formula & symmetry & system & method & result \\
\hline
AgMo$_{3}$ & No. 65 & - & DFT (PBE) & lowest zone-centre optic mode frequency (negative when imaginary) 23.04 1/cm \\
ordered WS$_{1.5}$Se$_{0.5}$ & No. 156 & +2.4% isotropic strain within the (0001) plane & GFN1-xTB (tight binding) & E(ε) − E(0) 13.68 meV per atom; mean biaxial stress (tension positive) 5.043 GPa \\
ordered Hf$_{0.5}$Zr$_{0.25}$Ti$_{0.25}$O$_{2}$ & No. 8 & uniaxially strained by +1.5% along [001] & PET-OMat-S (machine-learned potential) & volume per atom 13.7 Å3/atom \\
GaAlN2 & Cm & -0.5% uniaxial strain along [010] & DFT (PBEsol) & volume per atom 10.9 Å3/atom \\